{"formula": "C₂P₂VZr₃", "sg": "P3̄m1", "xc": "r²SCAN", "calculated bandgap [eV]": 0.00}
{"formula": "HfNi₂Si₂Ti", "sg": "Amm2", "case": "-1.5% equibiaxial strain in (001)", "xc": "GGA-PBEsol", "calculated bandgap [eV]": 0.00}
{"formula": "BGaV₂", "sg": "P6₃/mmc", "case": "cell parameters taken from V₂GaC", "xc": "HSE", "calculated bandgap [eV]": 0.00}
{"formula": "Ca₆O₂SiSn", "sg": "P4/mmm", "xc": "B1WC", "calculated bandgap [eV]": 0.55}